Calculated properties

According to HSE06 on r2SCAN geometries, an O atom (bonded to 2 In, 1 Ga and 1 Zn at 1.93 to 2.26 Å) in a-InGaZnO4 (low density, 4.75 g/cc) (defect-free, melt-quenched sample 7) (remark: such values missed their lab check; a learned potential made the glass) has a C_Q (e²qQ/h) of ¹⁷O of 2.45 MHz.